DFT results

SrP$_{4}$ (P2$_{1}$/c, monoclinic); r²SCAN; formation enthalpy -0.58 eV/atom
Bi$_{2}$Mg$_{4}$O (I4/mmm, tetragonal); HSE06; formation enthalpy -0.93 eV/atom
ZnHOF (R3m), started as R3m; r2SCAN+D3(BJ)-ATM; formation enthalpy -1.80 eV/atom
AuLuO (P4/nmm, tetragonal); SevenNet-l3i5+D3(BJ) (machine-learned potential); formation enthalpy -2.30 eV/atom
AlGaInSb$_{3}$ (Cm, monoclinic); LDA; formation enthalpy -0.14 eV/atom
HfO$_{2}$ (Pbcn, orthorhombic); PBEsol; formation enthalpy -3.53 eV/atom; vs experimental value: HfO2 (phase not stated): formation enthalpy = -1113 kJ/mol (298 K)
BiNaTe$_{2}$ (R$\bar{3}$m, rhombohedral); HSE06; formation enthalpy -0.61 eV/atom
ordered LiMg$_{0.5}$Zn$_{0.5}$N (R3m, rhombohedral); WC (remark: doubtful: it includes the strain energy of another functional's geometry); formation enthalpy -0.50 eV/atom
ZnAu$_{2}$Ti (Fm$\bar{3}$m, cubic); PBEsol; formation enthalpy -0.38 eV/atom
InGa3NAs3 (Pm); PBEsol; formation enthalpy -0.16 eV/atom
LiYPtSn (F-43m); PBEsol; formation enthalpy -0.96 eV/atom
CuMo$_{3}$ (Pm$\bar{3}$n, cubic); PET-OMat-S (machine-learned potential); formation enthalpy 0.19 eV/atom
Sc2Zr2SiGe3As4 (Fmm2); LDA (remark: doubtful: it includes the strain energy of another functional's geometry); formation enthalpy -0.74 eV/atom
ordered Nb$_{2}$Mo$_{0.5}$W$_{0.5}$CN$_{2}$ (Cm, monoclinic); r2SCAN+SOC; formation enthalpy -0.78 eV/atom
Mg$_{5}$Cd$_{2}$O$_{7}$ (R3m, rhombohedral); LDA (remark: doubtful: it includes the strain energy of another functional's geometry); formation enthalpy -2.42 eV/atom
GdCsO$_{2}$ (P6$_{3}$/mmc, hexagonal); PBEsol; formation enthalpy -2.68 eV/atom
HfLi$_{4}$S$_{4}$ (I$\bar{4}$2m, tetragonal); PBEsol; formation enthalpy -1.34 eV/atom
PbCdF$_{6}$ (R$\bar{3}$, rhombohedral); PET-MAD-S 1.6 (machine-learned potential); formation enthalpy -2.26 eV/atom
ZrRb$_{2}$Br$_{6}$ (Fm$\bar{3}$m, cubic); LDA (remark: doubtful: it includes the strain energy of another functional's geometry); formation enthalpy -1.91 eV/atom
Ni$_{2}$RuMgC (P4/mmm, tetragonal); SCAN (remark: doubtful: it includes the strain energy of another functional's geometry); formation enthalpy -0.13 eV/atom
MnFe2Ge (Fm-3m); RPA@PBEsol (remark: doubtful: it includes the strain energy of another functional's geometry); formation enthalpy -0.08 eV/atom
LaScSi$_{2}$ (Amm2, orthorhombic); HSE06; formation enthalpy -0.75 eV/atom
WTa$_{2}$Ge$_{2}$Si$_{4}$ (C222, orthorhombic); LDA; formation enthalpy -0.38 eV/atom
In$_{2}$Sc$_{2}$S (R$\bar{3}$m, rhombohedral); SevenNet-l3i5 (machine-learned potential); formation enthalpy -0.92 eV/atom